Within ωB97X, Al₄SnGeTe₂ (space group I-4) (+2.4% uniaxial strain along [110]) is found to have a calculated minimum vertical band gap of 5.311 eV.
Hg7O3Cl2 (space group Pbcm) (-1% biaxial strain in the (001) plane) was studied in DSH+SOC, where its calculated minimum vertical band gap equals 2.235 eV.